First-principles data

Q: What does DFT (r2SCAN) give for ZrFe2Si2 (zirconium iron silicide) [#139] (no spin)?
A: The ρ_calc is 6.34 g/cc, the cohesive energy is 5.35 eV per atom and the N(EF) is 0.517 per eV per atom.

Task: estimate the DFT (r2SCAN) result for cesium hexafluoroplatinate(IV) (Cs2PtF6) [#164].
Answer: ρ_calc 5.67 g/cc, energy above the lowest-energy combination of other phases -70 meV/atom and cohesive energy 3.77 eV per atom

Q: What does DFT (PBE) give for RhAsO [Pca21]?
A: The ρ_calc is 7.88 g/cc, the energy above the lowest-energy combination of other phases is 28 meV/atom and the cohesive energy is 4.73 eV per atom.

Task: estimate the r²SCAN+rVV10 result for ScInPb6 [Fm-3m].
Answer: ρ_calc 10.38 g/cc, energy above the lowest-energy combination of other phases 82 meV/atom, cohesive energy 3.26 eV per atom and N(EF) 0.57 per eV per atom